DFT results

compound	case	functional	remark	result
P at the Cu(111)/β-Si$_3$N$_4$(0001) coincidence interface	1 solute per 0.50 nm², 9:1 surface unit cell match, twist angle 0°, Si$_3$N$_4$ strain -0.3% and -0.3%	PBEsol	not checked against measurements; an idealized interface, with no sites tried inside the Si3N4	lowest segregation energy, referenced to a substitutional site in bulk Cu (negative values favour segregation) -0.46 eV
Cl at the Σ5 (310)[001] symmetric tilt grain boundary in fcc Cu	one solute atom per 0.81 nm²	PBEsol	the same calculation in r2SCAN missed its lab check	lowest segregation energy, referenced to a substitutional site in bulk Cu (negative values favour segregation) -1.10 eV
Mg segregant at the O-terminated Cu(111)/SiO$_2$(0001) coincidence interface (SiO$_2$ as α-quartz)	1 solute per 0.66 nm², 4:1 surface unit cell match, twist angle 0°, SiO$_2$ strain 2.8% and 2.8%	r²SCAN	not checked against measurements; an idealized interface, with no sites tried inside the SiO2	lowest segregation energy, referenced to a substitutional site in bulk Cu (negative values favour segregation) -3.10 eV
Pt at the coincidence interface of Cu(111) with N-terminated TiN(111)	one solute atom per 0.66 nm², matched at 4:3 surface cells, rotated by 30°, TiN strained by -2.4% and -2.4%	r²SCAN	not checked against measurements; an idealized interface, with no sites tried inside the TiN	lowest segregation energy, referenced to a substitutional site in bulk Cu (negative values favour segregation) 0.01 eV
Ru solute at the Cu(111)∥BLG coincidence-lattice interface	substituting on the most open Cu site, one solute atom per 0.66 nm², matched at 12:13 surface cells, rotated by 16.1°, graphene strained by -1.5% and -1.5%	r2SCAN+rVV10	not checked against measurements; an idealized interface, with no sites tried inside the graphene	E$_{seg}$ relative to a substitutional site in bulk Cu (negative if bound) 0.28 eV
Co at the coincidence interface of Cu(111) with N-terminated wurtzite AlN(000-1)	one solute atom per 0.72 nm², matched at 13:9 surface cells, rotated by 13.9°, AlN strained by -2.2% and -2.2%	RPBE	not checked against measurements; an idealized interface, with no sites tried inside the AlN	lowest segregation energy, referenced to a substitutional site in bulk Cu (negative values favour segregation) -0.06 eV
W-doped Cu(111)/bcc Ta(110) coincidence interface	substituting on the most compressed Cu site, one solute atom per 0.78 nm², matched at 14:10 surface cells, rotated by 10.2°, Ta strained by 3.1% and -2.7%	r²SCAN	not checked against measurements; an idealized interface, with no sites tried inside the Ta	E$_{seg}$ relative to a substitutional site in bulk Cu (negative if bound) -0.17 eV
Co at the coincidence interface of Cu(111) with N-terminated WC-type TaN(0001)	one solute atom per 0.66 nm², matched at 4:3 surface cells, rotated by 30°, TaN strained by -0.6% and -0.6%	PBEsol	not checked against measurements; an idealized interface, with no sites tried inside the TaN	lowest segregation energy, referenced to a substitutional site in bulk Cu (negative values favour segregation) -0.48 eV
Ge solute at the CSL-matched Cu(111)‖Ru(0001) interface	A = 0.72 nm² per solute, coincidence lattice of 13:12 surface meshes, azimuthal rotation 16.1°, Ru strained by -2.7% and -2.7%	PBEsol	not checked against measurements; an idealized interface, with no sites tried inside the Ru	lowest segregation energy, referenced to a substitutional site in bulk Cu (negative values favour segregation) -0.41 eV
Zr at the Cu(111)/Ta$_2$N(0001) coincidence interface (trigonal Ta$_2$N, Ta-terminated)	substitutional at the Cu site under greatest compression, 0.72 nm² per solute, 13:9 supercell matching, rotation 13.9°, in-plane strain in Ta$_2$N of -1.2% and -1.2%	r²SCAN	not checked against measurements; an idealized interface, with no sites tried inside the Ta2N	E$_{seg}$ relative to a substitutional site in bulk Cu (negative if bound) 0.20 eV
Ni at the Cu(111)/3C-SiC(111) coincidence interface with Si-terminated SiC	1 solute per 0.72 nm², 13:9 surface unit cell match, twist angle 13.9°, SiC strain -1.4% and -1.4%	PBEsol	not checked against measurements; an idealized interface, with no sites tried inside the SiC	lowest segregation energy, referenced to a substitutional site in bulk Cu (negative values favour segregation) -0.18 eV